* a free-standing (110) film of 6 cation layers cut from rutile (P42/mnm) TiO2, 2×1 cell, bare, doped with 2 Sc for Ti and 1 O vacancy per 38 Å² cell, dopants in the outermost cation layer: r²SCAN+rVV10 (remark: not checked against measurements) mean effective co-ordination number of scandium 5.0, average Sc bond length 2.038 Å, avg. Sc partial charge (Bader) 2.08 e, minimum Sc–Sc separation 3.56 Å, shortest Sc–V_O distance 1.90 Å, average change in host bond vectors far from the dopant sites 0.02 Å